Simulation summary

Within DFT (r2SCAN), monoclinic Mg2MnCl6 in C2/m (remark: doubtful) is found to have an effective mass of electrons of 1.99 m0. Within r²SCAN+rVV10, tetragonal Co4Cu (110) in I4/m (11.7 Å thick) is found to have a magnetic moment per atom of 1.5 Bohr magnetons per atom. The (11-20) surface of LaAu2AgAl2 in P-3m1 (11.0 Å film) was studied in r²SCAN+SOC, where its density of states N(E) averaged over approximately EF ± 0.2 eV equals 0.475 states/eV per atom. An atomically thin sheet of tetragonal Cu2CrSe4 in I-42m (number of layers: 2) was studied in rVV10, where its cleavage energy Ecl equals 0.5 J/m^2. Within MACE-MPA-0 (machine-learned potential), In2B2As3Sb in P1 (remark: doubtful: it relaxed to a cell whose proportions differ from the given one's by over 8%) is found to have a mean atomic volume of 22 Å^3/atom. tetragonal Sr2CuCrO3S (100) in P4/nmm (5.8 Å thick) was studied in DFT (r2SCAN), where its IP equals 3.2 eV. Within BLYP, monoclinic In2AlF6 in C2/m is found to have a density of states N(E) averaged over approximately EF ± 0.4 eV of 0.060 states/eV per atom. Within MS0, monoclinic SnInS2Br in P21/m is found to have a mh* (harmonic average over directions) of 1.687 m0.